First-principles data

One Ar atom in amorphous Y2Si2O7 (at one cell's bottleneck, in a ring of 2 Y, 3 Si and 5 O atoms, centred 1.6 Å from the nearest atom of the undisturbed glass, closest contact Ar to O 2.55 Å) was studied in transition-state theory on r2SCAN+rVV10 (remark: not checked against measurements; a learned potential made the glass; bonds of the glass change; a lower path may be missing; uncertain by an order of magnitude or more; a real film may be far more permeable), where its log_10 of the 25 °C dilute-gas permeability through that cell, expressed in mol s⁻¹ m⁻¹ Pa⁻¹ equals -66.6, its log_10 of the 200 °C dilute-gas permeability through that cell, expressed in mol s⁻¹ m⁻¹ Pa⁻¹ equals -47.3, its log_10 of the 400 °C dilute-gas permeability through that cell, expressed in mol s⁻¹ m⁻¹ Pa⁻¹ equals -37.5 and its log_10 of the 900 °C dilute-gas permeability through that cell, expressed in mol s⁻¹ m⁻¹ Pa⁻¹ equals -27.6. One N2 molecule in amorphous phase of SnO₂ (at one cell's bottleneck, in a ring of 5 Sn and 5 O atoms, centred 1.75 Å from the nearest atom of the undisturbed glass, closest contact N to O 2.25 Å) was studied in transition-state theory on r2SCAN+rVV10 (remark: not checked against measurements; a learned potential made the glass; bonds of the glass change; for the intact gas, which may also react with the glass; uncertain by an order of magnitude or more; a real film may be far more permeable), where its log_10 of the 25 °C dilute-gas permeability through that cell, expressed in mol s⁻¹ m⁻¹ Pa⁻¹ equals -100.4, its log_10 of the 200 °C dilute-gas permeability through that cell, expressed in mol s⁻¹ m⁻¹ Pa⁻¹ equals -69.1 and its log_10 of the 400 °C dilute-gas permeability through that cell, expressed in mol s⁻¹ m⁻¹ Pa⁻¹ equals -53.1. Within transition-state theory on r2SCAN+rVV10, one H2 molecule in amorphous phase of Na₂Si₂O₅ (remark: not checked against measurements; a learned potential made the glass; uncertain by an order of magnitude or more; a real film may be far more permeable; in some cells the top is approximate, as no saddle converged, or one of the path's saddles is unconfirmed, so the barrier may be too low, or a lower path may be missing) is found to have a median log10 gas permeability over 5 cells (mol·m⁻¹·s⁻¹·Pa⁻¹, dilute limit, 25 °C) of -25.5, a median log10 gas permeability over 5 cells (mol·m⁻¹·s⁻¹·Pa⁻¹, dilute limit, 200 °C) of -21.0 and a median log10 gas permeability over 5 cells (mol·m⁻¹·s⁻¹·Pa⁻¹, dilute limit, 400 °C) of -18.8. Within transition-state theory on r2SCAN+rVV10, one Kr atom in a-SiCN:H (21 at.% H, Si₄₆N₃₂C₂₆H₂₈) (at one cell's bottleneck, in a ring of 10 Si, 7 C and 3 N atoms, centred 1.73 Å from the nearest atom of the undisturbed glass, closest contact Kr to H 2.34 Å) (remark: not checked against measurements; the glass is a bond-switching model; uncertain by an order of magnitude or more; a real film may be far more permeable) is found to have a log_10 of the 25 °C dilute-gas permeability through that cell, expressed in mol s⁻¹ m⁻¹ Pa⁻¹ of -33.6, a log_10 of the 200 °C dilute-gas permeability through that cell, expressed in mol s⁻¹ m⁻¹ Pa⁻¹ of -26.4 and a log_10 of the 400 °C dilute-gas permeability through that cell, expressed in mol s⁻¹ m⁻¹ Pa⁻¹ of -22.7. Within transition-state theory on r2SCAN on r2SCAN+rVV10 geometries, one NH3 molecule in borosilicate glass with four B to 15 Si (modelled as Si30B8O72) (remark: not checked against measurements; the glass is a bond-switching model; uncertain by an order of magnitude or more; a real film may be far more permeable; in some cells a lower path may be missing) is found to have a median log10 gas permeability over 5 cells (mol·m⁻¹·s⁻¹·Pa⁻¹, dilute limit, 200 °C) of -25.1, a median log10 gas permeability over 5 cells (mol·m⁻¹·s⁻¹·Pa⁻¹, dilute limit, 400 °C) of -22.2 and a median log10 gas permeability over 5 cells (mol·m⁻¹·s⁻¹·Pa⁻¹, dilute limit, 900 °C) of -19.2. One CH4 molecule in amorphous phase of As₂Se₃ (at one cell's bottleneck, in a ring of 6 As and 5 Se atoms, centred 2.08 Å from the nearest atom of the undisturbed glass, closest contact H to As 2.60 Å) was studied in transition-state theory on r2SCAN+rVV10 (remark: not checked against measurements; a learned potential made the glass; one of the path's saddles is unconfirmed, so the barrier may be too low; a lower path may be missing; uncertain by an order of magnitude or more; a real film may be far more permeable), where its log_10 of the 25 °C dilute-gas permeability through that cell, expressed in mol s⁻¹ m⁻¹ Pa⁻¹ equals -37.4, its log_10 of the 200 °C dilute-gas permeability through that cell, expressed in mol s⁻¹ m⁻¹ Pa⁻¹ equals -29.2 and its log_10 of the 400 °C dilute-gas permeability through that cell, expressed in mol s⁻¹ m⁻¹ Pa⁻¹ equals -24.9. Within transition-state theory on r2SCAN+rVV10, one HCl molecule in amorphous phase of GeS₂ (at one cell's bottleneck, in a ring of 12 Ge and 12 S atoms, centred 2.68 Å from the nearest atom of the undisturbed glass, closest contact H to S 2.26 Å) (remark: not checked against measurements; a learned potential made the glass; may hold only below about 10^4 Pa; for the intact gas, which may also react with the glass; the top is approximate, as no saddle converged; uncertain by an order of magnitude or more; a real film may be far more permeable) is found to have a log_10 of the 25 °C dilute-gas permeability through that cell, expressed in mol s⁻¹ m⁻¹ Pa⁻¹ of -16.6. Within transition-state theory on r2SCAN+rVV10, one HF molecule in SiOₓ glass (x = 1.75, simulated as Si₄₀O₇₀) (at one cell's bottleneck, in a ring of 7 Si and 5 O atoms, centred 2 Å from the nearest atom of the undisturbed glass, closest contact H to O 1.42 Å) (remark: not checked against measurements; the glass is a bond-switching model; may hold only below about 10^3 Pa; uncertain by an order of magnitude or more; a real film may be far more permeable) is found to have a log_10 of the 25 °C dilute-gas permeability through that cell, expressed in mol s⁻¹ m⁻¹ Pa⁻¹ of -20.9. Within transition-state theory on r2SCAN+rVV10, one H2O molecule in amorphous phase of MgSiO₃ (remark: not checked against measurements; a learned potential made the glass; for the intact gas, which may also react with the glass; uncertain by an order of magnitude or more; a real film may be far more permeable; in some cells a lower path may be missing, or one of the path's saddles is unconfirmed, so the barrier may be too low, or the gas reacts beyond the saddle, or the top is approximate, as no saddle converged) is found to have a median log10 gas permeability over 5 cells (mol·m⁻¹·s⁻¹·Pa⁻¹, dilute limit, 200 °C) of -29.6, a median log10 gas permeability over 5 cells (mol·m⁻¹·s⁻¹·Pa⁻¹, dilute limit, 400 °C) of -25.5 and a median log10 gas permeability over 5 cells (mol·m⁻¹·s⁻¹·Pa⁻¹, dilute limit, 900 °C) of -21.2. Within transition-state theory on rev-vdW-DF2 on r2SCAN+rVV10 geometries, one CO molecule in amorphous phase of GeSe₂ (remark: not checked against measurements; a learned potential made the glass; uncertain by an order of magnitude or more; a real film may be far more permeable; in some cells a lower path may be missing, or one of the path's saddles is unconfirmed, so the barrier may be too low, or what the saddle joins is unconfirmed, or the top is approximate, as no saddle converged) is found to have a median log10 gas permeability over 5 cells (mol·m⁻¹·s⁻¹·Pa⁻¹, dilute limit, 25 °C) of -25.0, a median log10 gas permeability over 5 cells (mol·m⁻¹·s⁻¹·Pa⁻¹, dilute limit, 200 °C) of -21.2 and a median log10 gas permeability over 5 cells (mol·m⁻¹·s⁻¹·Pa⁻¹, dilute limit, 400 °C) of -19.2. Within transition-state theory on r2SCAN+rVV10, one N2 molecule in SiOₓ glass (x = 1.5, simulated as Si₄₄O₆₆) (at one cell's bottleneck, in a ring of 7 Si and 7 O atoms, centred 2.27 Å from the nearest atom of the undisturbed glass, closest contact N to O 2.54 Å) (remark: not checked against measurements; the glass is a bond-switching model; the top is approximate, as no saddle converged; uncertain by an order of magnitude or more; a real film may be far more permeable) is found to have a log_10 of the 25 °C dilute-gas permeability through that cell, expressed in mol s⁻¹ m⁻¹ Pa⁻¹ of -31.9, a log_10 of the 200 °C dilute-gas permeability through that cell, expressed in mol s⁻¹ m⁻¹ Pa⁻¹ of -25.7, a log_10 of the 400 °C dilute-gas permeability through that cell, expressed in mol s⁻¹ m⁻¹ Pa⁻¹ of -22.5 and a log_10 of the 900 °C dilute-gas permeability through that cell, expressed in mol s⁻¹ m⁻¹ Pa⁻¹ of -19.2. One NO molecule in amorphous phase of TiSi₂O₆ (at one cell's bottleneck, in a ring of 7 Si and 7 O atoms, centred 1.76 Å from the nearest atom of the undisturbed glass, closest contact N to O 2.48 Å) was studied in transition-state theory on r2SCAN+rVV10 (remark: not checked against measurements; a learned potential made the glass; the search can miss sites where the gas takes an electron or reacts; uncertain by an order of magnitude or more; a real film may be far more permeable), where its log_10 of the 200 °C dilute-gas permeability through that cell, expressed in mol s⁻¹ m⁻¹ Pa⁻¹ equals -22.6, its log_10 of the 400 °C dilute-gas permeability through that cell, expressed in mol s⁻¹ m⁻¹ Pa⁻¹ equals -20.5 and its log_10 of the 900 °C dilute-gas permeability through that cell, expressed in mol s⁻¹ m⁻¹ Pa⁻¹ equals -18.2. One triplet O2 molecule in amorphous Hf2Si2O5N2 (at one cell's bottleneck, in a ring of 2 Hf, 4 Si, 2 N and 4 O atoms, centred 1.84 Å from the nearest atom of the undisturbed glass, closest contact O to O 2.32 Å) was studied in transition-state theory on r2SCAN+rVV10 (remark: not checked against measurements; a learned potential made the glass; the search can miss sites where the gas takes an electron or reacts; for the intact gas, which may also react with the glass; uncertain by an order of magnitude or more; a real film may be far more permeable), where its log_10 of the 25 °C dilute-gas permeability through that cell, expressed in mol s⁻¹ m⁻¹ Pa⁻¹ equals -56.9, its log_10 of the 200 °C dilute-gas permeability through that cell, expressed in mol s⁻¹ m⁻¹ Pa⁻¹ equals -41.7, its log_10 of the 400 °C dilute-gas permeability through that cell, expressed in mol s⁻¹ m⁻¹ Pa⁻¹ equals -34.0 and its log_10 of the 900 °C dilute-gas permeability through that cell, expressed in mol s⁻¹ m⁻¹ Pa⁻¹ equals -26.0. Within transition-state theory on r2SCAN+rVV10, one H2O molecule in amorphous phase of La₂Si₂O₇ (at one cell's bottleneck, in a ring of 2 La, 3 Si and 5 O atoms, centred 1.29 Å from the nearest atom of the undisturbed glass, closest contact H to O 1.82 Å) (remark: not checked against measurements; a learned potential made the glass; bonds of the glass change; may hold only below about 10^-4 Pa; for the intact gas, which may also react with the glass; a lower path may be missing; uncertain by an order of magnitude or more; a real film may be far more permeable) is found to have a log_10 of the 25 °C dilute-gas permeability through that cell, expressed in mol s⁻¹ m⁻¹ Pa⁻¹ of -27.6. Within transition-state theory on r2SCAN+rVV10, one H2O molecule in amorphous phase of GeO₂ (at one cell's bottleneck, in a ring of 11 Ge and 11 O atoms, centred 2.18 Å from the nearest atom of the undisturbed glass, closest contact H to O 1.89 Å) (remark: not checked against measurements; a learned potential made the glass; uncertain by an order of magnitude or more; a real film may be far more permeable) is found to have a log_10 of the 200 °C dilute-gas permeability through that cell, expressed in mol s⁻¹ m⁻¹ Pa⁻¹ of -13.9 and a log_10 of the 400 °C dilute-gas permeability through that cell, expressed in mol s⁻¹ m⁻¹ Pa⁻¹ of -14.3. Within transition-state theory on r2SCAN+rVV10, one H2 molecule in amorphous Sc2O3 (remark: not checked against measurements; a learned potential made the glass; for the intact gas, which may also react with the glass; uncertain by an order of magnitude or more; a real film may be far more permeable; in some cells the top is approximate, as no saddle converged, or a lower path may be missing) is found to have a median log10 gas permeability over 5 cells (mol·m⁻¹·s⁻¹·Pa⁻¹, dilute limit, 25 °C) of -49.5, a median log10 gas permeability over 5 cells (mol·m⁻¹·s⁻¹·Pa⁻¹, dilute limit, 200 °C) of -36.3 and a median log10 gas permeability over 5 cells (mol·m⁻¹·s⁻¹·Pa⁻¹, dilute limit, 400 °C) of -29.7. Within transition-state theory on r2SCAN+rVV10, one H2 molecule in amorphous phase of WO₃ (diffusion bottleneck in a single cell, its center 3.45 Å from the closest atom of the guest-free glass, closest contact d(H–O) = 3.09 Å) (remark: not checked against measurements; a learned potential made the glass; its cells are open ones, with large voids; may be far too high, as there is hardly a barrier; the top is approximate, as no saddle converged; uncertain by an order of magnitude or more; a real film may be far more permeable) is found to have a log_10 of the 25 °C dilute-gas permeability through that cell, expressed in mol s⁻¹ m⁻¹ Pa⁻¹ of -11.4, a log_10 of the 200 °C dilute-gas permeability through that cell, expressed in mol s⁻¹ m⁻¹ Pa⁻¹ of -11.2 and a log_10 of the 400 °C dilute-gas permeability through that cell, expressed in mol s⁻¹ m⁻¹ Pa⁻¹ of -11.1. One NO molecule in densified amorphous SiO2 (at one cell's bottleneck, in a ring of 10 Si and 10 O atoms, centred 2.04 Å from the nearest atom of the undisturbed glass, closest contact N to O 2.23 Å) was studied in transition-state theory on r2SCAN+rVV10 (remark: not checked against measurements; the glass is a bond-switching model; the search can miss sites where the gas takes an electron or reacts; uncertain by an order of magnitude or more; a real film may be far more permeable), where its log_10 of the 25 °C dilute-gas permeability through that cell, expressed in mol s⁻¹ m⁻¹ Pa⁻¹ equals -41.7, its log_10 of the 200 °C dilute-gas permeability through that cell, expressed in mol s⁻¹ m⁻¹ Pa⁻¹ equals -32.1, its log_10 of the 400 °C dilute-gas permeability through that cell, expressed in mol s⁻¹ m⁻¹ Pa⁻¹ equals -27.2 and its log_10 of the 900 °C dilute-gas permeability through that cell, expressed in mol s⁻¹ m⁻¹ Pa⁻¹ equals -22.1. Within transition-state theory on r2SCAN+rVV10, one Xe atom in H-containing amorphous SiBCN (8 at.% H, simulated as Si₂₈B₂₄N₅₄C₈H₁₀) (at one cell's bottleneck, in a ring of 4 Si, 4 B, 2 C and 6 N atoms, centred 1.2 Å from the nearest atom of the undisturbed glass, closest contact Xe to H 2.65 Å) (remark: not checked against measurements; the glass is a bond-switching model; bonds of the glass change; uncertain by an order of magnitude or more; a real film may be far more permeable) is found to have a log_10 of the 25 °C dilute-gas permeability through that cell, expressed in mol s⁻¹ m⁻¹ Pa⁻¹ of -71.4, a log_10 of the 200 °C dilute-gas permeability through that cell, expressed in mol s⁻¹ m⁻¹ Pa⁻¹ of -50.4 and a log_10 of the 400 °C dilute-gas permeability through that cell, expressed in mol s⁻¹ m⁻¹ Pa⁻¹ of -39.7. One Kr atom in amorphous phase of Al₂SiO₅ (at one cell's bottleneck, in a ring of 4 Al, 2 Si and 6 O atoms, centred 1.93 Å from the nearest atom of the undisturbed glass, closest contact Kr to O 2.62 Å) was studied in transition-state theory on r2SCAN+rVV10 (remark: not checked against measurements; a learned potential made the glass; bonds of the glass change; one of the path's saddles is unconfirmed, so the barrier may be too low; uncertain by an order of magnitude or more; a real film may be far more permeable), where its log_10 of the 25 °C dilute-gas permeability through that cell, expressed in mol s⁻¹ m⁻¹ Pa⁻¹ equals -68.1, its log_10 of the 200 °C dilute-gas permeability through that cell, expressed in mol s⁻¹ m⁻¹ Pa⁻¹ equals -48.2, its log_10 of the 400 °C dilute-gas permeability through that cell, expressed in mol s⁻¹ m⁻¹ Pa⁻¹ equals -38.1 and its log_10 of the 900 °C dilute-gas permeability through that cell, expressed in mol s⁻¹ m⁻¹ Pa⁻¹ equals -27.9. One Ne atom in amorphous phase of Al₃O₃N was studied in transition-state theory on r2SCAN+rVV10 (remark: not checked against measurements; a learned potential made the glass; uncertain by an order of magnitude or more; a real film may be far more permeable; in some cells the top is approximate, as no saddle converged, or what the saddle joins is unconfirmed, or the barrier is only a lower bound for its path), where its median log10 gas permeability over 5 cells (mol·m⁻¹·s⁻¹·Pa⁻¹, dilute limit, 25 °C) equals -64.4, its median log10 gas permeability over 5 cells (mol·m⁻¹·s⁻¹·Pa⁻¹, dilute limit, 200 °C) equals -45.8 and its median log10 gas permeability over 5 cells (mol·m⁻¹·s⁻¹·Pa⁻¹, dilute limit, 400 °C) equals -36.4. Within transition-state theory on PBE0-D3(BJ) on r2SCAN+rVV10 geometries, one Ne atom in amorphous InGaZnO4 (remark: not checked against measurements; a learned potential made the glass; uncertain by an order of magnitude or more; a real film may be far more permeable; in some cells a lower path may be missing, or the top is approximate, as no saddle converged) is found to have a median log10 gas permeability over 5 cells (mol·m⁻¹·s⁻¹·Pa⁻¹, dilute limit, 25 °C) of -57.7, a median log10 gas permeability over 5 cells (mol·m⁻¹·s⁻¹·Pa⁻¹, dilute limit, 200 °C) of -41.6 and a median log10 gas permeability over 5 cells (mol·m⁻¹·s⁻¹·Pa⁻¹, dilute limit, 400 °C) of -33.4. Within transition-state theory on r2SCAN on r2SCAN+rVV10 geometries, one H2O molecule in amorphous Nb2O5 (remark: not checked against measurements; a learned potential made the glass; may hold only below about 10^-8 Pa; for the intact gas, which may also react with the glass; uncertain by an order of magnitude or more; a real film may be far more permeable; in some cells one of the path's saddles is unconfirmed, so the barrier may be too low, or a lower path may be missing, or what the saddle joins is unconfirmed, or the barrier is only a lower bound for its path, or the energy may include a settling of the glass) is found to have a median log10 gas permeability over 5 cells (mol·m⁻¹·s⁻¹·Pa⁻¹, dilute limit, 25 °C) of -22.7. One Ne atom in amorphous phase of Ga₂O₃ was studied in transition-state theory on r2SCAN+rVV10 (remark: not checked against measurements; a learned potential made the glass; uncertain by an order of magnitude or more; a real film may be far more permeable; in some cells the barrier is only a lower bound for its path, or one of the path's saddles is unconfirmed, so the barrier may be too low, or a lower path may be missing), where its median log10 gas permeability over 5 cells (mol·m⁻¹·s⁻¹·Pa⁻¹, dilute limit, 25 °C) equals -53.5, its median log10 gas permeability over 5 cells (mol·m⁻¹·s⁻¹·Pa⁻¹, dilute limit, 200 °C) equals -39.0 and its median log10 gas permeability over 5 cells (mol·m⁻¹·s⁻¹·Pa⁻¹, dilute limit, 400 °C) equals -31.6.